r²SCAN+rVV10 gives CrCu4Se5 [P2/m] (remark: the magnetic order is undecided) a max. atomic moment of 2.95 μ_B, a saturation magnetization of 0.17 T, a Fermi-level spin polarization magnitude of 9 % and an energy of the lowest non-ferromagnetic order relative to the ferromagnetic state of 0.0 meV per magnetic atom.